DFT results

Q: What does PBE0 give for Ge2BiSbTe5 [R3m, No. 160] (remark: doubtful)?
A: The calculated direct band gap is 0.845 eV.

Q: What does DFT-HSE06 give for Y6Al2CrN3 [C2/m, No. 12] (remark: not the ground state)?
A: The formation enthalpy is -0.9 eV atom⁻¹.

Task: estimate the r2SCAN+rVV10 result for Ag2HgSiTe4 [I-42m, No. 121].
Answer: calculated direct band gap 0.218 eV

Task: estimate the rSCAN result for Zr2N [Pnnm] (remark: doubtful: it includes the strain energy of another functional's geometry).
Answer: formation enthalpy -1.4 eV atom⁻¹